Computed values

cubic Ti4CN3 (Pm-3m, no. 221) by r2SCAN meta-GGA -> free-carrier plasma frequency 6.5 eV, Fermi-surface rms of the electron group velocity 0.66 ×10⁶ m/s, Allen–Dynes logarithmically averaged phonon energy 36 meV, coupling-weighted RMS phonon energy 45 meV, electron-phonon coupling constant λ times mean square phonon energy 1200 meV², energy below which phonons contribute 50% of the EPC constant λ 33 meV
orthorhombic La2Rh2Au (Cmmm, no. 65) by r2SCAN meta-GGA -> free-carrier plasma frequency 3.8 eV, Fermi-surface rms of the electron group velocity 0.51 ×10⁶ m/s, Allen–Dynes logarithmically averaged phonon energy 6.7 meV, coupling-weighted RMS phonon energy 8.9 meV, electron-phonon coupling constant λ times mean square phonon energy 52 meV², energy below which phonons contribute 50% of the EPC constant λ 6.1 meV